First-principles data

zinc-blende GeSi (space group F-43m), interstitial Ta, with the pure elements as reservoirs | r2SCAN with HSE06 band edges (remark: a lower state may be missing; not checked against measurements) | E_form (E_F at midgap): 3.47 eV | favoured charge state with the Fermi energy at the middle of the band gap: 0.00 e